According to r2SCAN on r2SCAN+rVV10 geometries, one CO2 molecule in phosphorus-doped oxide (PSG) with 1 P per 8 Si (Si32P4O74 cell) (most favorable site in one cell, center to nearest glass atom 2.86 Å before insertion, shortest contact after insertion 2.83 Å for C–O) (remark: not checked against measurements; the glass is a bond-switching model) has an E(host + dissolved gas) − E(host) − E(free gas) of -0.14 eV.